Relaxed structures from a DFT study of the etch step *Ti + *OH + HF(g) + NH3(g) → *Ti-F + H2O(g) + NH3(g) (HF turning OH into H2O, with NH3 as the proton's relay) on hydroxylated anatase TiO2(001), with 4.7 terminal OH per nm²

They can include metastable forms and reference structures, such as a clean host or a free molecule. Learned potentials proposed many of the starting structures, and made any amorphous part.

A slab (FH11O77Ti36), relaxed in r2SCAN+rVV10 with the first 63 atoms held:
125
Lattice="11.3252 0 0 0 11.3252 0 0 0 27.5" pbc="T T F"
H 8.209 0.358 6
H 1.219 0.565 6.51
H 5.074 3.08 6.616
O 7.602 0.597 6.709
H 11.316 2.146 6.725
O 0.296 0.587 6.818
O 3.492 0.589 6.821
H 3.692 1.567 6.768
H 7.426 2.144 6.76
O 11.254 3.138 6.788
O 4.137 3.077 6.883
O 7.269 3.125 6.881
O 0.017 5.879 7.621
O 3.733 5.895 7.627
O 7.56 5.909 7.598
O 11.28 9.149 7.622
O 3.805 9.166 7.598
O 7.571 9.197 7.658
Ti 11.31 4.165 8.206
Ti 3.755 10.856 8.22
Ti 7.536 10.867 8.233
Ti 3.772 4.221 8.28
Ti 7.527 4.213 8.252
Ti 11.322 10.812 8.269
Ti -0.001 7.499 8.414
Ti 3.772 7.538 8.405
Ti 7.549 7.511 8.417
O 5.666 11.151 8.643
O 1.909 3.917 8.657
O 9.411 4.004 8.693
O 9.453 11.131 8.65
O 5.644 4.198 8.778
O 5.663 7.532 8.775
O 9.434 7.519 8.785
O 1.884 7.566 8.78
O 1.871 10.9 8.752
O 3.765 3.738 10.233
O 7.541 3.722 10.218
O 11.323 3.737 10.187
O 7.551 11.246 10.197
O 11.315 11.25 10.237
O 3.781 11.277 10.204
O 3.774 7.502 10.328
O 7.546 7.479 10.333
O 11.324 7.494 10.337
Ti 1.874 3.714 10.639
Ti 9.431 3.734 10.633
Ti 5.655 11.305 10.639
Ti 9.438 11.298 10.65
Ti 5.659 3.75 10.664
Ti 1.887 7.501 10.727
Ti 5.658 7.518 10.728
Ti 9.437 7.509 10.728
Ti 1.89 11.271 10.658
O 1.876 1.839 11.058
O 5.665 1.846 11.059
O 9.434 1.844 11.06
O 1.883 5.615 11.093
O 5.657 5.631 11.125
O 9.435 5.617 11.103
O 1.894 9.389 11.119
O 5.66 9.404 11.093
O 9.427 9.398 11.096
O 5.654 11.292 12.617
O 9.44 11.294 12.637
O 1.88 3.717 12.672
O 5.654 3.724 12.695
O 9.437 3.723 12.681
O 1.883 7.503 12.688
O 5.664 7.522 12.691
O 9.429 7.512 12.68
O 1.876 11.29 12.651
Ti 1.879 9.406 13.037
Ti 5.661 9.414 13.026
Ti 9.43 9.415 13.027
Ti 1.88 1.848 13.106
Ti 5.652 1.84 13.094
Ti 9.432 1.865 13.097
Ti 1.874 5.595 13.108
Ti 5.674 5.599 13.12
Ti 9.434 5.605 13.121
O 3.769 9.417 13.424
O 7.546 9.404 13.422
O 11.319 9.378 13.426
O 3.763 1.825 13.539
O 7.552 1.809 13.515
O 11.314 1.81 13.549
O 0.003 5.604 13.546
O 3.774 5.643 13.535
O 7.543 5.609 13.554
O 5.668 1.543 15.019
O 9.439 5.925 15.037
O 1.88 9.446 14.988
O 9.433 9.425 14.978
O 5.656 9.454 14.977
O 1.876 1.674 15.077
O 9.418 1.704 15.092
O 5.644 5.84 15.079
O 1.903 5.853 15.056
Ti 3.772 9.433 15.334
Ti 7.545 9.4 15.344
Ti 11.317 9.393 15.342
Ti 0.002 1.422 15.527
Ti 3.776 1.423 15.525
Ti 7.551 1.397 15.489
Ti 3.772 6.086 15.478
Ti 7.556 6.071 15.541
Ti 11.322 6.065 15.529
O 0.015 7.786 16.134
O 3.774 7.759 16.078
O 7.525 7.786 16.139
O 3.755 11.058 16.142
O 7.567 11.06 16.126
O 11.296 11.086 16.111
F 3.744 5.027 16.935
O 11.317 5.02 16.925
O 3.921 2.443 16.97
O 7.324 2.482 16.967
H 7.589 4.049 17.029
O 7.61 5.041 16.953
O 0.002 2.453 17.057
H 3.807 3.406 17.092
H 0 4.034 17.063
H 6.445 2.42 17.37
H 11.052 2.08 17.9
